DFT results

Task: estimate the HSE06+D3(BJ) result for a sheet of Ni3GeTe2 (two layers, turned 180°, Te over Ge).
Answer: work function Φ 4.49 eV

Task: estimate the rev-vdW-DF2 result for a freestanding sheet of TaS₂ (untwisted bilayer, S facing a hollow of the other layer).
Answer: work function Φ 6.15 eV

Task: estimate the r2SCAN+D3(BJ) result for a freestanding sheet of NiTe (parallel bilayer, Te-on-Ni stacking).
Answer: work function Φ 4.71 eV

Task: estimate the rVV10 result for a freestanding sheet of SnZnS₂ (bilayer, 180° twist, S on top of S) (remark: doubtful).
Answer: work function Φ 3.41 eV

Q: What does r2SCAN+D3(BJ) give for a sheet of InSb2Te4 (two layers, parallel, Te over Te)?
A: The work function Φ is 4.61 eV.

Task: estimate the GGA-PBEsol result for a freestanding sheet of ordered Sn₀.₅Ge₀.₅Te (bilayer, 180° twist, Sn on top of Ge) (remark: doubtful).
Answer: work function Φ 4.79 eV

Q: What does r2SCAN+rVV10 give for a freestanding sheet of NpO₂F₂ (two monolayers in the same orientation, oxygen above oxygen) (remark: doubtful)?
A: The work function Φ is 7.58 eV.

Task: estimate the rev-vdW-DF2 result for a sheet of ZnSnO3 (two layers, parallel, O over O) (remark: doubtful).
Answer: work function Φ 5.69 eV

Q: What does HSE03 give for a freestanding sheet of MnSeTe (bilayer, 180° twist, Se on top of Se) (remark: doubtful)?
A: The work function Φ is 4.84 eV.

Q: What does LDA give for a freestanding sheet of Mn₂SSe₂ (two monolayers in the same orientation, selenium above selenium)?
A: The work function Φ is 5.30 eV.

Task: estimate the LDA result for a freestanding sheet of Ni₂SnTe₂ (bilayer, 180° twist, Te on top of Sn).
Answer: work function Φ 5.07 eV

Task: estimate the GGA-PBEsol result for a sheet of PbZnSe2 (two layers, turned 180°, Se over a hollow) (remark: doubtful).
Answer: work function Φ 2.78 eV

Q: What does r2SCAN+D3(BJ) give for a freestanding sheet of SnHgSe₂ (parallel bilayer, Se-on-Sn stacking) (remark: doubtful)?
A: The work function Φ is 4.23 eV.

Task: estimate the r²SCAN result for a freestanding sheet of PbSnSe₂ (bilayer, 180° twist, Pb on top of Sn) (remark: doubtful).
Answer: work function Φ 5.43 eV

Q: What does r²SCAN give for a sheet of SnAsSe3 (two layers, turned 180°, Se over a deeper Se)?
A: The work function Φ is 5.12 eV.

Q: What does r²SCAN give for a freestanding sheet of CoSe (bilayer, 180° twist, Se on top of Se)?
A: The work function Φ is 4.49 eV.

Q: What does HSEsol give for a freestanding sheet of ordered GeSe₀.₅Te₀.₅ (double layer, no relative rotation, selenium above deeper-lying germanium) (remark: doubtful)?
A: The work function Φ is 3.38 eV.

Q: What does r2SCAN+rVV10 give for a freestanding sheet of NbSeTe (bilayer, 180° twist, Se on top of Nb) (remark: doubtful)?
A: The work function Φ is 5.23 eV.

Q: What does HSE06+D3(BJ) give for a freestanding sheet of Ni₃GaTe₂ (two monolayers in the same orientation, tellurium above tellurium)?
A: The work function Φ is 4.51 eV.

Q: What does HSEsol give for a freestanding sheet of FeCl₂ (parallel bilayer, Cl-on-Fe stacking) (remark: doubtful: this k-mesh is coarse for a metal)?
A: The work function Φ is 5.54 eV.

Q: What does TM give for a freestanding sheet of Ti₂PSe₂ (two monolayers in the same orientation, selenium above selenium)?
A: The work function Φ is 5.33 eV.

Q: What does r²SCAN give for a freestanding sheet of Ni₂AsSe₂ (two monolayers in the same orientation, selenium above selenium)?
A: The work function Φ is 5.36 eV.

Task: estimate the rVV10 result for a freestanding sheet of InSb₂Se (bilayer, 180° twist, Sb on top of Se) (remark: doubtful).
Answer: work function Φ 5.34 eV

Task: estimate the r2SCAN+rVV10 result for a freestanding sheet of TaSe₂ (bilayer, 180° twist, Se on top of Se).
Answer: work function Φ 4.81 eV